Calculated properties

Formula  Case  Functional  Remark  Result
amorphous InGaZnO4 of low density (5.53 g/cm³)  Zn atom (bonded to 4 O; 3.29 Å from the defect) at an O vacancy holding two H (charge +2; as one H on metal and a hydroxyl; the missing O was bonded to 1 Ga and 2 Zn; nearest metals Ga at 2.1 Å, Zn at 2.2 Å, Zn at 2.5 Å, Zn at 3.3 Å and Ga at 3.9 Å)  r2SCAN  not checked against measurements; a learned potential made the glass; without the cell's charged background, about 0.2 eV higher per unit of positive charge; with the core hole its sign may differ  Zn 1s XPS binding energy shift (initial-state approximation) referenced to the mean of all Zn sites in the defect-free film -0.21 eV; change in the atom's initial-state Zn 1s binding energy on introducing the defect 0.19 eV
amorphous In-Ga-Zn oxide (In:Ga:Zn = 2:3:1)  O atom (bonded to 3 Ga at 1.88 to 2.02 Å), defect-free, quenched sample 2  r2SCAN with semicore states  such values missed their lab check; a learned potential made the glass  oxygen-17 quadrupolar coupling C_Q 5.17 MHz
the gas-phase dissociative ionization e⁻ + Ru(CO)3(NMe3) → Ru(CO)3⁺ + NMe3 + 2 e⁻  -  ωB97M-V//ωB97X-D3(BJ)  not checked against measurements; far from the other functionals  minimum energy thermochemically required for the reaction at 0 K 8.68 eV
HfO$_{2}$, tetragonal, S.G. P42/nmc  ε$_{xx}$ = ε$_{yy}$ = +2% referred to the polar phase's (011) plane, this phase's own lowest-energy orientation  PBEsol  the same calculation in r2SCAN+rVV10 missed its lab check; the tetragonal cell is distorted, and is tetragonal only on average  energy relative to the polar o-phase (Pca2_1) film 67.9 meV per formula unit
CH3Br adsorbed on Si-terminated C49-TiSi2(021) (axes a < c < b)  -  RPBE//rev-vdW-DF2  the same calculation in rev-vdW-DF2 missed its lab check  adsorption energy ΔE$_{ads}$ (exothermic negative) 0.21 eV; reaction energy to form it from the gases CH$_{4}$, HBr and H$_{2}$ 1.05 eV
HBr adsorbed on single-layer WSe$_{2}$ without a substrate  not dissociated, surface concentration 0.66E14 cm-2  ωB97M-V//r2SCAN+rVV10  not checked against measurements  adsorbate binding energy E$_{b}$ (more negative = stronger binding) -0.18 eV
calcium-doped tetragonal ZrO$_{2}$ (space group P42/nmc) with Ca on 3.12% of its cation sites and compensating vacancies on 1.56% of its O sites  epitaxially strained to the (111) plane of the polar phase at -1% biaxial strain, in its own lowest-energy orientation, single Zr$_{31}$CaO$_{63}$ SQS  HSE06 on r2SCAN+rVV10 geometries  the same calculation in r2SCAN+rVV10 missed its lab check  energy relative to the polar o-phase (Pca2_1) film 13.8 meV per formula unit
perovskite SrTiO$_{3}$ with 2 Gd substituting for Sr and 1 Sr vacancy per 8 formula units  lowest arrangement found, stress-free, space group Pmm2, pseudocubic axes a ≤ b ≤ c  LDA  the same calculation in PBEsol on the r2SCAN+rVV10 structure missed its lab check  high-frequency dielectric constant along a 6.19; clamped-ion permittivity along the b axis 6.21; clamped-ion dielectric constant in the c direction 5.39
amorphous Al$_{2}$O$_{3}$ with 7.2×10¹⁴ OH/cm²  bis(cyclopentadienyl)dihydridomolybdenum adsorbed, 1.11 nm² supercell  transition-state theory on optB88-vdW//r2SCAN+rVV10  not checked against measurements; one patch of a glass that a learned potential made; the slab has a lower form  molecular desorption activation energy from the local Arrhenius slope at 250 °C 1.14 eV; decadic logarithm of the molecular desorption rate constant in s⁻¹ at 150 °C 3.8; decadic logarithm of the molecular desorption rate constant in s⁻¹ at 250 °C 6.4; decadic logarithm of the molecular desorption rate constant in s⁻¹ at 350 °C 8.1; decadic logarithm of the molecular desorption rate constant in s⁻¹ at 450 °C 9.4
Ru(0001) surface with a full monolayer of hydrogen adsorbed at fcc sites  H2 adsorbed, 1.01 nm² supercell  RPBE//r2SCAN+rVV10  not checked against measurements  molecular adsorption energy (negative if bound) 0.02 eV
methyl-terminated amorphous SiO$_{2}$ with residual OH (2.8 Si-CH$_{3}$ and 1.4 OH per nm²), a model of SiOCH  reaction Ru(dmbd)(CO)3 → Ru(dmbd)(CO)2* + CO (Ru(dmbd)(CO)3 = tricarbonyl(2,3-dimethylbutadiene)ruthenium) at a full inhibitor layer of acetic acid (bound by AcOH + OH* → C2H3O2* + H2O; 0.7 per nm²), 1.45 nm² supercell  ωB97M-V//r2SCAN+rVV10  not checked against measurements; an unconfirmed saddle; one patch of a glass that a learned potential made; the slab may have a lower form  saddle-point energy relative to the isolated reactants 0.85 eV; energy barrier with respect to the adsorbed state 1.52 eV; ΔE‡ shift of the TS level by the inhibitor (inhibited − uninhibited, best site on each) -0.08 eV
Cl-terminated Ge(111) (one Cl per surface Ge atom)  etch step (*Ge)3GeCl + H2O(g) → (*Ge)3Ge(OH) + HCl(g) (H2O replacing Cl), 1.25 nm² surface cell  transition-state theory on rev-vdW-DF2//r2SCAN+rVV10  r2SCAN+rVV10 missed its lab check on barriers  log base 10 of the number of barrier crossings per second per open site from the gas at 25 °C and 1 Torr -8.8; log base 10 of the number of barrier crossings per second per open site from the gas at 250 °C and 1 Torr -4.4; log base 10 of the number of barrier crossings per second per open site from the gas at 600 °C and 1 Torr -2.0; log10(k/s⁻¹) for barrier crossing from the adsorbed state at 25 °C -2.3
gas-phase ion-pair formation e⁻ + GaH2Me → GaHMe⁺ + H⁻ + e⁻  -  ωB97M-V//ωB97X-D3(BJ)  not checked against measurements  minimum energy thermochemically required for the reaction at 0 K 9.03 eV
amorphous Ga-Zn oxide (Ga:Zn = 1:1)  O atom (neighbours Ga at 1.84 Å (which has 3 O), Ga at 1.98 Å (5 O), Zn at 1.98 Å (4 O); 2.78 Å from the defect) at an O vacancy holding one H (charge 0; as H on metal; the missing O was bonded to 2 Ga and 1 Zn; nearest metals Ga at 1.6 Å, Ga at 2.0 Å, Zn at 2.2 Å, Ga at 3.3 Å and Ga at 3.5 Å)  LAK on r2SCAN geometries  not checked against measurements; a learned potential made the glass; it may ionize in a larger cell; this form is never the stable one in HSE06  oxygen-17 isotropic hyperfine coupling (HFC) -79.0 MHz; smallest-magnitude principal value of the ¹⁷O hyperfine tensor -67.0 MHz; principal ¹⁷O hyperfine coupling constant of intermediate magnitude -67.0 MHz; largest-magnitude principal value of the ¹⁷O hyperfine tensor -104 MHz
gas-phase dissociative electron attachment e⁻ + Ni(EtCp) → Ni⁻ + EtCp  -  r2SCAN-D4//ωB97X-D3(BJ)  not checked against measurements  minimum energy thermochemically required for the reaction at 0 K 1.66 eV
hydroxylated bixbyite In$_{2}$O$_{3}$(111), with 3.4 bridging OH per nm², after replacing 3.4 OH per nm² by Cl  1.78 nm² surface cell  rev-vdW-DF2//r2SCAN+rVV10  -  shift of the vacuum level from the unmodified surface, relative to the potential deep in the slab 1.64 eV